DFT results

r2SCAN gives an O atom (bonded to 1 In, 2 Ga and 1 Zn; to 1 In, 1 Ga and 1 Zn without the defect; 3.30 Å from the defect) at interstitial H (charge +1; as a hydroxyl; nearest metals Ga at 2.6 Å, Ga at 2.6 Å, In at 2.7 Å, Zn at 2.8 Å and Ga at 2.8 Å) in amorphous In-Ga-Zn oxide (In:Ga:Zn = 2:3:1) (remark: such values missed their lab check; a learned potential made the glass; includes a lasting rearrangement of the glass) an oxygen-17 quadrupolar coupling C_Q of -2.57 MHz and an EFG tensor asymmetry of 0.25.
r²SCAN molecular dynamics gives one impact of a neutral 15 eV Ar atom on monolayer of WSe2 (incident along the normal, on a line that passes 0.51 Å from Se at the top and 1.48 Å from W 1.7 Å below the top, slab at 0 K, depths below the host's highest atom, negative above it) (remark: one trajectory, not a mean) a potential energy change at 1.3 fs of -0.01 eV, a potential energy change at 8.9 fs of 0.07 eV, a potential energy change at 16.6 fs of 0.88 eV, a potential energy change at 24.9 fs of 5.15 eV, a potential energy change at 31.3 fs of 9.66 eV and a potential energy change at 40.8 fs of 6.63 eV.
r2SCAN gives Cr(Ta) in TiTaN2 (space group No. 141) (an ordered alloy) (remark: not checked against measurements) a dissolution energy of Cr with elemental bulk Cr and Ta as reference states of 0.73 eV.
r²SCAN+rVV10//rev-vdW-DF2 gives the reaction Si2H6* → 2 SiH3* on Si-terminated tetragonal MoSi2(112) precovered with 1.8 C6H6 per nm² (1.65 nm² cell) (remark: the same calculation in rev-vdW-DF2 missed its lab check on clean surfaces' barriers; an adsorbed state may be short-lived) an Ea of the reverse step, with the products adsorbed apart as the reference of 1.92 eV.
r²SCAN+rVV10 predicts that a single Sb adatom at a close-packed step of Cu(100) has a step-foot site energy referenced to the terrace of -0.348 eV.
optB88-vdW//rev-vdW-DF2 gives Zn(C2H5)2* → Zn(C2H5)* + C2H5* on the Mo(110) surface with 2.3 (Cp) nm⁻² preadsorbed (1.75 nm² cell) (remark: the same calculation in rev-vdW-DF2 missed its lab check on clean surfaces' barriers; no saddle was found on the path) a forward barrier on the proposed reaction coordinate, measured from the adsorbed reactant of 0.10 eV and an E_max of the proposed path vs. gas-phase reactant of -1.50 eV.
PBE0-D3(BJ)/SMD//B3LYP-D4 with no outer waters and a literature proton hydration energy predicts that [TiCl(OH)4]⁻ + e⁻ ⇌ [TiCl(OH)4]²⁻ (aq) (remark: the same calculation in ωB97M-V/SMD missed its lab check; the method's mean absolute error on like measurements is 0.38 V) has a standard redox potential (vs. SHE) of -1.45 V.
HSE06 predicts that Sn(Zn) in zinc-blende ZnS has a nearest-neighbor Sn-S distance (charge state +2) of 2.41 angstrom, an off-centre displacement of the Sn atom at charge +2 of 0.02 angstrom, a nearest-neighbor Sn-S distance (charge state +1) of 2.53 angstrom, an off-centre displacement of the Sn atom at charge +1 of 0.04 angstrom, a nearest-neighbor Sn-S distance (charge state 0) of 2.59 angstrom and an off-centre displacement of the Sn atom at charge 0 of 0.61 angstrom.